Within hybrid DFT (HSE06), Sc3CNCl2 (R3m) is found to have a theoretical minimum vertical gap between the valence and conduction bands of 1.49 eV.
Within r²SCAN+rVV10, K2AgBi (Cmcm) is found to have a theoretical minimum vertical gap between the valence and conduction bands of 1.43 eV.